Calculations on YB5O9 (yttrium pentaborate) (P21/c) with r²SCAN shifted to the HSE06 gap yield a RI at 589 nm (vibration direction 5° from a) of 1.69, a refractive index for 589 nm light polarised parallel to the b-axis of 1.70 and a refractive index at 589 nm for light polarized nearly perpendicular to the ab plane of 1.71.

Calculations on RhGeS3 (P21/m) with r²SCAN+rVV10 yield a width of the hyperbolic region of 0.08 eV and an absorptive part ε_2 of the interband dielectric function averaged from 800 to 2500 nm of 9.7.

Calculations on the 121Sb Mössbauer spectrum of Ba2Ag4Bi3Sb (P-4m2) with r²SCAN+rVV10 yield a Sb isomer shift relative to InSb of -1.68 mm/s, an e²qQ for Sb of 11.49 mm/s, a principal component of the electric field gradient at the antimony site of -26.2 ×10²¹ V/m² and an asymmetry parameter of the electric field gradient at Sb of 0.00.

With r²SCAN+U+rVV10, we obtain for MnVCl6 (P1) a m*_e (∥ layers) of 6.7 m_e, a conduction-band density-of-states effective mass of 7.2 m_e, an effective conduction band density of states (300 K) of 4.8e+20 cm⁻³, a splitting between the lowest CB and the next like-spin CB of 0.87 eV, a spin splitting between the conduction band edges of 2.07 eV and a valence-band hole effective mass of 6.6 m_e.

With r2SCAN, we obtain for LaSbO (I4/mmm) a bandgap calculated with spin–orbit coupling (SOC) of 0.00 eV.

Calculations on Ga6Sn (P4/nbm) with r2SCAN yield an ε_2 at 3 eV excluding the intraband (Drude) term of 8.5 and an ε_2 at 5 eV excluding the intraband (Drude) term of 1.9.

With r²SCAN shifted to the HSE06 gap, we obtain for LaCmZr2O7 (Imma) a n(0) of 2.04, an ε_∞ of 4.17, a real part of the complex refractive index at 589 nm of 2.08, a long-wavelength birefringence of 0.003, a birefringence Δn at 589 nm of 0.003 and an Abbe coefficient of 41.

With r²SCAN+U+rVV10, we obtain for Al2TiI4Br4 (C2/m) a computed electronic band gap of 2.3 eV.

Calculations on CsPrCr2O8 (P-3m1) with r2SCAN yield a cell volume per atom of 21 Å³ per atom.

With r2SCAN, we obtain for Ba3Pd2Zn4 (C2/m) an ε_2 at 3 eV excluding the intraband (Drude) term of 6.4 and an ε_2 at 5 eV excluding the intraband (Drude) term of 2.5.

With HSE06, we obtain for Sr2GeO4 (I4/mmm) a computed smallest direct gap of 5.00 eV and a bandgap calculated with spin–orbit coupling (SOC) of 4.59 eV.

Calculations on Ba2Al6O11 (Pnnm) with r²SCAN shifted to the HSE06 gap yield a refractive index at 589 nm for light polarized along a of 1.71, a refractive index for 589 nm light polarised parallel to the b-axis of 1.73 and a refractive index n_c at 589 nm of 1.71.